| formula | symmetry | theory | remark | alloy formation enthalpy from the P63mc parent compounds InAs and GaAs [meV/atom] |
|---|---|---|---|---|
| monoclinic ordered In0.5Ga0.5As | Cm | HSE06 hybrid DFT | doubtful: it includes the strain energy of another functional's geometry | 11.58 |